Calculated properties

tetragonal BaIr2B2 (I4/mmm), (101) surface, thickness t = 11.1 Å by r²SCAN => surface energy 1.49 J/m²